First-principles data

Compound & Space group & System & Functional & Shortest Au–Al bond length, q = +1 [Å] \\
\hline
Al2SbAs & P-4m2, #115 & Au at an interstitial site, an ordered alloy & DD-RSH-CAM & 2.60 \\